Computed values

PBEsol gives TaW2 (Fmmm, No. 69) (uniaxially strained by -2.4% along [001]) a mean density of states in a window of roughly ±0.2 eV centred on EF of 0.441 states/eV per atom, a ⟨vF⟩ of 7.835 10⁵ m/s, an energy difference ΔE with respect to the unstrained lattice of 9.022 meV per atom and a σ (uniaxial, tension positive) of -7.642 GPa.
GFN1-xTB (tight binding) predicts that Ge2SiC (P3m1) (at 0.5 GPa) has a mean density of states in a window of roughly ±0.2 eV centred on EF of 0.452 states/eV per atom and a ⟨vF⟩ of 5.250 10⁵ m/s.
PBE predicts that ordered W0.5Mo0.5N (P-3m1, No. 164) (uniaxially strained by -1.5% along [0001]) has a mean density of states in a window of roughly ±0.2 eV centred on EF of 0.440 states/eV per atom, a ⟨vF⟩ of 7.271 10⁵ m/s, an energy difference ΔE with respect to the unstrained lattice of 4.857 meV per atom and a σ (uniaxial, tension positive) of -10.05 GPa.
PBEsol gives LaCu2Si2 (I4/mmm) a mean density of states in a window of roughly ±0.2 eV centred on EF of 0.277 states/eV per atom.
PBE predicts that nickel bismuthide (Fm-3m, No. 225) has a mean density of states in a window of roughly ±0.2 eV centred on EF of 0.642 states/eV per atom and a ⟨vF⟩ of 8.541 10⁵ m/s.
r2SCAN gives ZrTi2NiSi4 (Pm, No. 6) (sheared by +4.5% between the [100] and [010] axes) a mean density of states in a window of roughly ±0.2 eV centred on EF of 0.519 states/eV per atom.
Experiment gives FeBO3 (R-3c) an ordered moment of 4.7 μB (for Fe, 77 K). LDA predicts that calcite-type iron borate (R-3c, No. 167) (remark: not the ground state) has a mean density of states in a window of roughly ±0.2 eV centred on EF of 0.924 states/eV per atom, a degree of spin polarisation around EF of -49.49 % and a maximum spin magnetic moment on a single atom of 3.312 μ_B.
WC gives rock-salt indium monoselenide a mean density of states in a window of roughly ±0.2 eV centred on EF of 0.479 states/eV per atom and a ⟨vF⟩ of 8.814 10⁵ m/s.